We ran r2SCAN+rVV10 on orthorhombic La$_{2}$NSn in Cccm and found that its reflectance (450 nm) is 33 %, its reflectance (550 nm) is 37 %, its reflectance (633 nm) is 38 % and its reflectance (650 nm) is 38 %.

We ran r2SCAN on BaCo2Al9 in P6/mmm and found that its quadrupole coupling size (Co) is 28.1 MHz and its highest NQR line (Co) is 6.02 MHz.